| crystal | symmetry | case | functional | result |
|---|---|---|---|---|
| AlIn | Cmmm | - | rev-vdW-DF2 | density of states within about 0.2 eV of the Fermi level 0.459 states/eV per atom; mean Fermi velocity 14.55 10⁵ m/s |
| AgBr | - | two-dimensional crystal | GGA-PBEsol | mean in-plane Young's modulus of the sheet 9.76 N/m |
| PaYO₄ | I4₁/amd | +4.5% (001) biaxial strain, out-of-plane dimension fixed | r²SCAN | electron effective mass 2.55 electron masses |
| MoTiLi₂O₆ | R3 | +1.5% (112̄0) biaxial strain | GGA-PBE | lattice constant c 13.97 Å; density 3.978 g/cm³; mean distance to the nearest neighbour 1.865 Å; shortest distance from Mo to its first shell of neighbours 1.795 Å; longest distance from Mo to its first shell of neighbours 1.809 Å; strain normal to the (11-20) plane -0.859 % |